First-principles data

the product complex of the gas-phase ligand exchange IrCl(CO)3 + AlI3 → IrI(CO)3 + AlClI2, singlet by ωB97X-D3(BJ) => Al-Cl bond distance (bond that forms during the reaction) 2.10 angstrom, Al-Cl Mayer bond order (bond formed by the reaction) 1.20
w-AlN, vacant aluminum site complexed with a magnesium-on-aluminum substitution, charge -1, spin 3/2, about Cs symmetry, nucleus: Al with 4 N at 1.87 to 1.89 Å, 3.74 Å from the atom with the most spin, mean of 2 alike by PBEsol on HSE06 geometries => quadrupole coupling constant CQ(²⁷Al) -3.53 MHz, Voronoi spin population of the atom 0.002 electrons